## Co(BF4)F (space group C2/c, monoclinic)
r²SCAN+U results
electron density of states mass: 44 m_e
effective density of conduction states at 300 K: 7.2e+21 per cm³
distance to the next conduction band of its spin: 0.00 eV
hole mass: 8.4 m_e
hole density of states mass: 18 m_e
effective density of valence states at 300 K: 2e+21 per cm³

## Mn2Pd9Bi (space group P4/mmm)
r²SCAN results
states at the Fermi level per eV per atom of its element (Mn 3d): 0.19
states at the Fermi level per eV per atom of its element (Pd 4d): 0.61
states at the Fermi level per eV per atom of its element (Bi 6s): 0.057
states at the Fermi level per eV per atom of its element (Bi 6p): 0.33

## Sr3NiSn3 (space group C2/m, monoclinic)
r²SCAN results
states at Fermi level with spin-orbit coupling: 0.46 per eV per atom

## C16H10N4O4PbS2 (space group P2/c)
r²SCAN+rVV10 results
nearest neighbours (Pb–O): 2.36 Å

## Rh5B4 (space group P63/mmc, hexagonal)
r²SCAN results
elastic constant (C11): 393 GPa
elastic constant (C12): 220 GPa
elastic constant (C13): 235 GPa
elastic constant (C33): 289 GPa
elastic constant (C44): 149 GPa

## BaCeUS6 (space group P-31c, trigonal)
r²SCAN+rVV10 results
electrons per atom (filled shells, Ba 5p): 6.0
band centre from the valence band top (filled shells, Ba 5p): -12.05 eV
electrons per atom (filled shells, Ce 5d): 2.1
electrons per atom (filled shells, Ce 4f): 1.0
band centre from the valence band top (filled shells, Ce 4f): -0.72 eV
electrons per atom (filled shells, U 6d): 2.9

## MgNiCoF6 (space group P-31c, trigonal)
r²SCAN+U results
hole mass (in the ab plane): 22 m_e
hole mass (along c): 34 m_e

## C9H16N2O7S (space group P21, monoclinic)
r²SCAN+rVV10 results
formation energy: -0.48 eV per atom

## C12H18ClIrO (space group P-1)
r²SCAN+rVV10 results
mean Bader basin volume (Ir): 17.0 Å³
mean Bader basin volume (H): 6.8 Å³
mean Bader basin volume (C): 9.7 Å³
mean Bader basin volume (O): 20.6 Å³
mean Bader basin volume (Cl): 30.9 Å³

## La4CTe2S (space group P2/m, monoclinic)
r²SCAN+rVV10 results
elastic constant (C44): 56.5 GPa
elastic constant (C55): 54.0 GPa
elastic constant (C66): 42.0 GPa
elastic constant (C15): -19.0 GPa
elastic constant (C25): 20.6 GPa
elastic constant (C35): -0.6 GPa

## TiPdSi (space group Pnma, orthorhombic)
r²SCAN results
formation energy: -0.87 eV per atom

## La3Au2Sb3 (space group P63/mmc, hexagonal)
r²SCAN+rVV10 results
mean Bader basin volume (La): 23.3 Å³
mean Bader basin volume (Au): 25.8 Å³
mean Bader basin volume (Sb): 35.9 Å³